Calculated properties

compound  system  functional  total-energy difference E − E_R3m [meV atom⁻¹]
4H-SiC  started as P63mc  r2SCAN  0.15